Simulation summary

DFT-PBE gives HfGeSi$_4$N$_8$ (space group Pm) (remark: doubtful: the cell and its end members may not have kept one structure) an energy of mixing from GeSi2N4 and HfSi2N4 in the Pm structure of 20.62 meV/atom.